First-principles data

BaCaTaN3 in Cc | r2SCANh | magnetic moment 0.00 μ_B/atom
Cu$_{2}$HfSc in Fm$\bar{3}$m, #225 | DFT (r2SCAN) | modulus of elasticity in shear 45 GPa | E-modulus 120 GPa